{"compound": "Ta4Li3KO12", "space_group": "No. 204", "method": "r²SCAN", "remark": "doubtful", "hole mass (harmonic mean over directions) [m_e]": 2.307}
{"compound": "ZnTi2Br4", "space_group": "No. 12", "method": "PBEsol+DMFT", "largest lasting moment of a d shell in the paramagnet [μB]": 0.231, "largest instantaneous moment of a d shell [μB]": 1.607}
{"compound": "Al4GaSc3N8", "space_group": "No. 8", "system": "+2% equibiaxial strain in (010), other strain components zero", "method": "HSE", "calculated smallest direct gap [eV]": 4.307, "energy relative to the unstrained cell [meV/atom]": 11.44, "mean in-plane stress, positive in tension [GPa]": 7.580}
{"compound": "GaW3C2", "space_group": "No. 194", "system": "under 12 GPa pressure", "method": "r²SCAN", "volume [Å³ per atom]": 12}
{"compound": "Al5Ru6Ta", "space_group": "No. 65", "method": "GGA-PBEsol", "lattice constant a [Å]": 4.260, "lattice constant b [Å]": 12.72, "lattice constant c [Å]": 6.014, "density [g/cm³]": 9.397, "mean distance to the nearest neighbour [Å]": 2.581}
{"compound": "Zr4O2SbS", "space_group": "No. 187", "system": "sheared by +1.5% between the [0001] and [1-100] axes", "method": "v2-sregTM", "density of states within about 0.2 eV of the Fermi level [states/eV per atom]": 0.501}
{"compound": "CuSn3", "space_group": "Pm-3m", "system": "on the lattice of CuIn3", "method": "r²SCAN", "mean distance to the nearest neighbour [Å]": 3.131, "mean distance from the Sn site to its 12 nearest neighbours [Å]": 3.131}
{"compound": "scandium oxyiodide", "space_group": "No. 59", "method": "rev-vdW-DF2", "hole mass (harmonic mean over directions) [m_e]": 0.907, "shear modulus (Hill average) [GPa]": 23.33, "Young's modulus (Hill average) [GPa]": 57.58, "Poisson's ratio (Hill average)": 0.234}
{"compound": "CO2", "space_group": "Cmce", "method": "HISS", "remark": "doubtful: it includes the strain energy of another functional's geometry", "energy relative to the R-3c structure [meV/atom]": -1.82}
{"compound": "LuY4P5", "space_group": "No. 87", "method": "HSE", "density of states within about 0.2 eV of the Fermi level [states/eV per atom]": 0.049}
{"compound": "Li2SnF6", "space_group": "R3", "method": "GGA-PBEsol", "bulk modulus [GPa]": 34}
{"compound": "InCu2Y2", "space_group": "No. 127", "system": "under uniaxial strain of +2.4% in the [110] direction", "method": "SG4", "remark": "doubtful", "energy relative to the unstrained cell [meV/atom]": 2.790}
{"compound": "nickel trialuminide", "space_group": "No. 47", "system": "+1.6% biaxial strain parallel to (001)", "method": "WC", "density of states within about 0.2 eV of the Fermi level [states/eV per atom]": 0.418, "mean Fermi velocity [10⁵ m/s]": 7.387}
{"compound": "Na2CaSe2", "space_group": "No. 164", "method": "r²SCAN", "electron effective mass [electron masses]": 0.25}
{"compound": "Pt", "space_group": "Im-3m", "method": "r²SCAN", "remark": "doubtful: the cell is unstable against strain in DFT", "elastic constant C11 [GPa]": 197.9, "elastic constant C12 [GPa]": 290.9, "elastic constant C44 [GPa]": 149.6}
{"compound": "Pd2AgCu2In", "space_group": "P3m1", "method": "SevenNet-0 (machine-learned potential)", "formation energy [eV per atom]": -0.2}
{"compound": "Pt2SnTiS8", "space_group": "No. 12", "system": "under uniaxial strain of +1.6% in the [001] direction", "method": "r²SCAN", "energy relative to the unstrained cell [meV/atom]": 1.156, "uniaxial stress, positive in tension [GPa]": 1.176}
{"compound": "PtNp", "space_group": "No. 63", "system": "+3% biaxial strain parallel to (001)", "method": "GGA-PBEsol", "lattice constant a [Å]": 4.028, "lattice constant b [Å]": 10.60, "lattice constant c [Å]": 4.047, "density [g/cm³]": 16.61, "mean distance to the nearest neighbour [Å]": 2.846, "shortest distance from Pt to its first shell of neighbours [Å]": 2.846}
{"compound": "NiPt2Pd3Fe2", "space_group": "No. 38", "system": "under uniaxial strain of -4.5% in the [010] direction", "method": "SOGGA", "magnetic moment [μB per atom]": 0.9}
{"compound": "InY3S6", "space_group": "No. 36", "method": "GGA-PBEsol", "volume [Å³ per atom]": 23}
{"compound": "Pd3V", "space_group": "No. 221", "system": "parallel spin configuration", "method": "GGA-PBEsol", "magnetic moment [μB per atom]": 0.3}
{"compound": "ScGaCl6", "space_group": "C2", "method": "rev-vdW-DF2", "electron effective mass [electron masses]": 1.26}
{"compound": "C10H10Cl6IN2P", "space_group": "No. 12", "method": "r2SCAN+D4", "formation energy [eV per atom]": -0.2}
{"compound": "Al4In2As5P", "space_group": "No. 156", "method": "optB88-vdW", "electron effective mass [electron masses]": 0.09}